Computed values

demicheleite-(I) (BiSI) (No. 62) by rev-vdW-DF2 (remark: doubtful) => hole mass (harmonic mean over directions) 0.681 m_e
NaCu3O2 (R-3m) by PBEsol (remark: doubtful) => static dielectric constant 8.5
cubic double perovskite Ba2BiTaO6, under uniaxial strain of -0.75% in the [001] direction by PBE (remark: without LO-TO splitting) => highest zone-center phonon 782 cm⁻¹
HFeSe2 (No. 58), biaxially strained by +1.5% in the (100) plane by LDA => density of states within about 0.2 eV of the Fermi level 0.585 states/eV per atom, spin polarisation near the Fermi level 10.67 %, largest spin moment on one atom 0.614 μB, energy relative to the unstrained cell 3.343 meV/atom, mean in-plane stress, positive in tension 2.738 GPa
L12 Cu3Au (Pm-3m), on the lattice of Co3Au by EAM (force field) => shear modulus (Hill average) 33.95 GPa, Young's modulus (Hill average) 91.99 GPa, elastic constant C11 124.2 GPa, elastic constant C12 96.37 GPa, elastic constant C44 60.75 GPa, Poisson's ratio (Hill average) 0.355; vs experimental value: unstrained Cu3Au (L1_2, Pm-3m): C12 = 135 GPa (single crystal, 298 K); unstrained Cu3Au (fcc, Fm-3m): Young's modulus = 114.74 GPa (polycrystal); unstrained Cu3Au (fcc, Pm-3m): C11 = 190.7 GPa (single crystal, ordered), C44 = 66.3 GPa (single crystal, ordered)
TaRuCoAl (No. 99), pressure: 2 GPa by PBEsol => lattice constant a 3.058 Å, lattice constant c 5.778 Å, density 11.31 g/cm³, mean distance to the nearest neighbour 2.579 Å, shortest distance from Co to its first shell of neighbours 2.569 Å, longest distance from Co to its first shell of neighbours 3.058 Å
Ba2ZnBi2 (No. 72), biaxially strained by +3% in the (010) plane by TPSS => theoretical band gap 0.00 eV
monoclinic AlNbO4, biaxially strained by -1.5% in the (001) plane by PBE => energy relative to the unstrained cell 6.324 meV/atom, mean in-plane stress, positive in tension -5.726 GPa
Fe2CoPt (No. 38), uniaxial ε_[001] = +3%, ε⊥ = 0 by EAM (force field) => energy relative to the unstrained cell 6.093 meV/atom, uniaxial stress, positive in tension 5.485 GPa
SbTe (No. 164) by PBE+D2 => volume 31.6 Å³ per atom
W2Nb3 (Fmmm) by PBEsol => volume 16.6 Å³ per atom
HfTi2Ni2Si3 (Pm) by LDA => density of states within about 0.2 eV of the Fermi level 1.009 states/eV per atom